Computed values

PBEsol ΔSCF on r2SCAN+rVV10 geometries predicts that a surface Ti atom (bonded to 5 N, and to O of the adsorbate; 0.1 Å above the adsorbate-free surface's top heavy atom; one of 2 alike) beside intact adsorbed O3 on clean (100)-oriented TiN surface (coverage = 0.86/nm2) (remark: its lab check passed, but had no case like this; its calibration, in a metal, may not carry over; at best metastable, as a reacted form is lower) has a core-level Ti 2p3/2 binding energy (from the Fermi level, calibrated to one measured line) of 455.14 eV.

r2SCAN+rVV10 predicts that the reaction HfCpCl3 → Hf(C5H5)Cl2* + Cl* (HfCpCl3 = trichloro(cyclopentadienyl)hafnium) at a full inhibitor layer of (dimethylamino)trimethylsilane (bound by SiMe3(NMe2) → SiC5H14N* + ½ H2; 1.9 per nm²), less one molecule per cell, on clean (0001) surface of ruthenium (1.57 nm² of surface per supercell) (remark: not checked against measurements) has a reaction energy (from the separated reactants to the adsorbed products) of -2.87 eV.

r2SCAN on HSE06 geometries predicts that a complex of an interstitial F atom and an interstitial H atom in baddeleyite-type hafnium oxide (charge +1, spin 1/2, about C1 symmetry, nucleus: Hf with 7 O at 2.04 to 2.24 Å, 4.25 Å from the atom with the most spin) (remark: the isotropic part lacks core polarization) has an isotropic ¹⁷⁷Hf hyperfine coupling a of 11.2 MHz and an axial ¹⁷⁷Hf hyperfine coupling b (A∥ = a + 2b) of 2.80 MHz.

LAK on r2SCAN geometries gives Si3Ge (P-4m2) with P on 2.08% of the Si sites (7.5×10²⁰ cm⁻³) (ordered alloy, periodic array of neutral dopants, site beside 4 Si, at the undoped r2SCAN lattice, site symmetry -42m, no spin-orbit coupling) (remark: not checked against measurements; another form is close in energy, and other methods may prefer it) a number of free electrons per dopant of 1.

HISS predicts that an interstitial O2 molecule in amorphous In-Ga-Zn oxide (In:Ga:Zn = 2:1:2) (at a site beside a void where it rests at charge 0 as a triplet O2 molecule, with O bonded to Zn at 2.45 Å, and O bonded to no metal) (remark: a learned potential made the glass; not checked against measurements, and a related check on crystals missed; one site in one model) has a transition level below conduction band (-1/-2) of 0.65 eV.

HSE06 (partly with r2SCAN force constants) + T-matrix and Boltzmann transport gives As substituting for Al in w-aluminum nitride (1×10²⁰ cm⁻³ of defects in the +2 charge state, neglecting phonon-carrier scattering) (remark: the same calculation in r2SCAN missed its lab check on dopants that give free carriers) a mean phonon-defect scattering rate from the mass change alone (2 THz) of 0.44 ns⁻¹, a mean phonon-defect scattering rate from the mass change alone (3 THz) of 3.0 ns⁻¹, a mean phonon-defect scattering rate from the mass change alone (4 THz) of 15 ns⁻¹, a mean phonon-defect scattering rate from the mass change alone (6 THz) of 170 ns⁻¹, a mean phonon-defect scattering rate from the mass change alone (8 THz) of 60 ns⁻¹ and a mean phonon-defect scattering rate from the mass change alone (12 THz) of 56 ns⁻¹.

r2SCAN on r2SCAN+rVV10 geometries gives 180° domain wall on (100) in ferroelectric orthorhombic Pca2_1 ZrO<sub>2</sub> with N substituted for O at the wall (with the tetragonal pattern reversed and the polar layers in register, charge -1, defect at (0.25, 0.75, 0.25) of the non-polar parent's cell, 3-fold O site, one defect per 51 Å² of wall) (remark: not checked against measurements; the wall slides freely from some places; uncorrected for its images' field, which can attract the wall) a binding energy to the wall (positive if they attract) of 0.030 eV.

HSE gives Mg substituting for In in ZnInGaO<sub>4</sub> (indium gallium zinc oxide) (space group #160) (ordered structure, +1 charge state) an on-site force constant of Mg (softest direction) of 4.9 eV/Å², an on-site force constant of Mg (intermediate direction) of 13.1 eV/Å² and an on-site force constant of Mg (stiffest direction) of 13.3 eV/Å².

ωB97M-V//r2SCAN+rVV10 predicts that the reaction InCl3(CH3CN)2* + 3 H* (on O) → In vacancy holding 3 H + InCl3(CH3CN)2(g) at a top In atom (originally bonded to 5 O) on bare bixbyite In2O3(111) (1.78 nm² cell) (remark: not checked against measurements; a state may be metastable) has a desorption energy of the etch product of 3.42 eV.

r2SCAN+rVV10 predicts that an O atom (in OS; bonded to S, and to Si of the surface) of reacted SOCl2 (split into OS (on Co and Si) and 2 × Cl (on Co and Si)) on Si-terminated bare CoSi<sub>2</sub>(111) surface (outermost trilayer Si-Co-Si) (coverage = 0.91/nm2) (remark: other products may be lower) has a bond length O-S of 1.68 Å, a bond length O-Si (to the surface) of 1.72 Å and a height above the adsorbate-free surface's top heavy atom of 1.6 Å.

HSE06 on r2SCAN+rVV10 geometries gives a free-standing (010) film of 2 cation layers cut from brookite (Pbca) TiO2 (indexed on a 9.2 × 5.4 × 5.1 Å cell, bare) (remark: not checked against measurements; the film left that phase as it relaxed, and what it became depends on the search; the k-mesh can miss a band edge) an ionisation energy (mean of both faces) of 9.34 eV, an electron affinity (mean of both faces) of 4.24 eV and a calculated band gap (counting any surface states) of 5.11 eV.

r2SCAN+rVV10 gives a surface W atom (bonded to 10 W, and to N and Hf of the adsorbate; 0.1 Å above the adsorbate-free surface's top heavy atom) beside the adsorbed product of the step Hf(NMe2)4 → Hf(NMe2)3* + NMe2* on bare W(110) (coverage 0.88 per nm²) (remark: the product may have lower forms) a shortest bond length W-W of 2.70 Å, a longest bond length W-W of 3.25 Å, a bond length W-N (to the adsorbate) of 2.28 Å and a bond length W-Hf (to the adsorbate) of 3.50 Å.

HISS gives Mg on Si's site next to Sn on Si's site in α-quartz SiO2 (space group P3221) (net spin 1 μB at charge +1 and 0 μB at charge 0) (remark: it has rearranged away from the named sites; the same atoms are lower as another defect; the carrier changes its orbital on the way; such barriers missed their lab check, and real ones can be far lower) a Marcus capture barrier (hole capture at charge 0) of 0.00 eV.

PBEsol ΔSCF on r2SCAN geometries gives an O atom (bonded to 2 Zr at 2.10 to 2.13 Å and 2 Hf at 2.15 to 2.35 Å; 4.4 Å into the orthorhombic Hf0.5Zr0.5O2 from the electrode's outer plane that the polarization points away from) in a stack of W(001)/orthorhombic Hf<sub>0.5</sub>Zr<sub>0.5</sub>O<sub>2</sub>/W(001) stack (remark: atoms' shifts narrowly missed their lab check; one small model of the interface; the oxide's binding energies are probably too high) a core-level O 1s binding energy (from the Fermi level, calibrated to one measured line) of 531.69 eV.

r2SCAN+rVV10//rev-vdW-DF2 predicts that adsorbed Al(N(CH<sub>3</sub>)<sub>2</sub>)F on RuAl(100) with Al termination (remark: the same calculation in rev-vdW-DF2 missed its lab check) has a formation energy (against Al(s), CH4(g), NH3(g), HF(g) and H2(g)) of -0.97 eV.

a collision-limit estimate on r2SCAN-D4//PBE0-D3(BJ) gives the gas-phase reaction RhCp(chd) → RhCp + chd (chd: 1,3-cyclohexadiene) (remark: not checked against measurements) a log10 of an upper bound on the high-pressure rate constant in s⁻¹ (200 °C) of -18.6, a log10 of an upper bound on the high-pressure rate constant in s⁻¹ (300 °C) of -11.8 and a log10 of an upper bound on the high-pressure rate constant in s⁻¹ (400 °C) of -7.1.

r2SCAN+rVV10 gives SiF<sub>4</sub> adsorbed on a bare InP(110) slab (coverage 0.68 × 10¹⁴ cm⁻², molecular state) (remark: this method missed its lab check) an adsorption energy (negative if bound) of -0.47 eV.

DD-PBE0 on HSE06 geometries predicts that Ge on N's site in wurtzite GaN (space group P63mc) (charge 0, spin 1/2, about C1 symmetry, nucleus: Ge with 4 Ga at 2.24 to 2.33 Å, part of the defect and with the most spin) (remark: the isotropic part lacks core polarization) has an isotropic ⁷³Ge hyperfine coupling a of 12.9 MHz and an axial ⁷³Ge hyperfine coupling b (A∥ = a + 2b) of -26.9 MHz.

r²SCAN gives tetragonal (P42/nmc) HfO2 with Cr on 12.5% of the cation sites and compensating vacancies on 3.12% of the O sites (stress-free, one quasi-random Hf28Cr4O62 cell) (remark: not checked against measurements; the tetragonal cell is distorted, and is tetragonal only on average) a calculated band gap (counting any defect levels) of 1.43 eV.

rev-vdW-DF2 predicts that CH<sub>3</sub>NCCH<sub>2</sub> adsorbed at the Si-terminated (011) face of MnP-structured RhSi, with axes b < a < c (remark: this method missed its lab check) has an adsorption energy (negative if bound) of -2.26 eV and a formation energy (against CH4(g), NH3(g) and H2(g)) of 2.85 eV.

r2SCAN+rVV10 gives an unsupported 5-cation-layer Hf<sub>0.5</sub>Zr<sub>0.5</sub>O<sub>2</sub> (111) slab cleaved from the monoclinic P21/c phase (hafnium and zirconium occupying alternate planes, 6 H<sub>2</sub>O added to each face of the 49 Å² cell) (remark: not checked against measurements; some molecules are loosely bound and turn easily; sensitive to the arrangement of H) an effective coordination number in cation layer 1 (counted from the face with the higher vacuum level) of 6.8, an effective coordination number in cation layer 2 (counted from the face with the higher vacuum level) of 6.6, an effective coordination number in cation layer 3 (counted from the face with the higher vacuum level) of 6.7, an effective coordination number in cation layer 4 (counted from the face with the higher vacuum level) of 6.7 and an effective coordination number in cation layer 5 (counted from the face with the higher vacuum level) of 6.8.

HISS + transition-state theory with a kT/h prefactor predicts that an O vacancy near the interface of amorphous HfO2 on amorphous InGaZn4O7 (6.6 Å into the amorphous InGaZn4O7 from interface 2, total charge +1, reaction: H in the O vacancy → the vacancy + H on a nearby anion) (remark: one path at one site in one model; an end point may not be fully relaxed; the products have a lower arrangement; not checked against measurements) has a log10 of the zero-point-corrected reverse rate per second (at 125 °C) of 2.4 and a log10 of the zero-point-corrected reverse rate per second (at 400 °C) of 6.9.

ωB97X-D3(BJ) gives gaseous SnH(NH2)⁻ (doublet, anion of: amidohydridotin) a Hirshfeld charge on the Sn atom of -0.44 e, a Hirshfeld charge on the lone H on the central Sn of -0.20 e, a Hirshfeld charge on the amido ligand of -0.36 e, a Hirshfeld spin population on the Sn atom of 0.89, a Hirshfeld spin population on the lone H on the central Sn of 0.03 and a Hirshfeld spin population on the amido ligand of 0.08.

r2SCAN ΔSCF on r2SCAN+rVV10 geometries gives a surface Al atom (bonded to 6 Ni and 3 Al, and to Cl and W of the adsorbate; 0.1 Å above the adsorbate-free surface's top heavy atom) beside reacted WCl6 (split into Cl4W (on Al and Ni) and 2 × Cl (on Al and Ni)) on clean (110)-oriented NiAl surface (coverage = 1.08/nm2) (remark: its lab check passed, but had no case like this; other products may be lower) a core-level Al 2p3/2 binding-energy shift (relative to the substrate's own line) of 0.49 eV, an initial-state part of the Al 2p3/2 shift (relative to the substrate's own line) of 0.63 eV and a final-state (screening) part of the Al 2p3/2 shift (relative to the substrate's own line) of -0.14 eV.

rev-vdW-DF2 predicts that SiHCl2 adsorbed on Si-terminated PtSi(011) (axes b < a < c) precovered with 5.1 F per nm² (slab area 1.58 × 10⁻¹⁴ cm² per cell) has a net Bader charge on the adsorbate of 0.28 e, a work function change on adsorption of 0.01 eV and a highest harmonic wavenumber of the adsorbate of 2204 cm-1.

r²SCAN gives an O atom (bonded to 2 In and 1 Zn; 3.35 Å from the defect) at interstitial H (charge -1; as H on metal; nearest metals Zn at 1.7 Å, In at 1.8 Å, In at 3.1 Å, Zn at 3.1 Å and In at 3.3 Å) in amorphous In-Zn-O with In:Zn = 1:1 (remark: such values missed their lab check; a learned potential made the glass; usually not the lowest form at this charge; includes a lasting rearrangement of the glass) a quadrupole coupling C_Q of ¹⁷O of 4.88 MHz and a field-gradient asymmetry η of 0.66.

GGA-PBEsol gives a 3-atom Au cluster on the bare MgO(100) surface (adsorbed without reacting with the surface) (remark: the same calculation in r2SCAN+rVV10 missed its lab check; the flat form isn't level) an energy of the heaped or upright form less the flat-lying form of -0.32 eV.

r²SCAN predicts that Mn segregant at the Ta-terminated Mo(110)/WC-type TaN(0001) coincidence interface (areal solute density 1/1.05 nm⁻², commensurate 15:14 surface cells, θ = 0.4°, ε(TaN) = 1.4%, -0.7%) (remark: not checked against measurements; an idealized interface, with no sites tried inside the TaN) has a segregation energy from a substitutional site in bulk Mo (negative if bound) (most stable site) of -0.13 eV.

rev-vdW-DF2//r2SCAN+rVV10 predicts that originally adsorbate-free bixbyite Y<sub>2</sub>O<sub>3</sub>(111) following oxygen-to-chlorine exchange (1.5 O removed per nm², 2 Cl added per O removed) (periodic surface cell, 1.94 nm² in area) has a shift of the vacuum level from the unmodified surface (against the potential deep in the slab) of 0.87 eV.

a mean-field microkinetic model on rev-vdW-DF2 (worse than guessing on published processes) predicts that thermal ALD of TaSi2 on Si-terminated TaSi2(10-12) from TaF5, then SiHCl3, then H2 (doses: 10 Pa for 2 s then 100 Pa for 10 s then 100 Pa for 10 s, with 5 s purges) (remark: this model missed its lab check; some by-products' volatility is assumed; saturation is unsure, as dense layers rebuild the surface; no growth of TaSi2; that may be false, as this functional puts deposition too far uphill; not yet steady) has a net Si growth per cycle (100 °C) of -0.026 atoms/nm² and a net Ta growth per cycle (100 °C) of 0.00 atoms/nm².

ωB97M-V without VV10//ωB97X-D3(BJ) predicts that gaseous Si(iBu)F2 (name: difluoro(isobutyl)silicon) has a dipole moment of 2.67 D.

scalar-relativistic LDA predicts that the argon–copper neutral-atom pair in isolation (spin-polarized (unrestricted), lowest state found) (remark: unlike r2SCAN's) has a net number of unpaired spins (0.4 Å apart) of 1.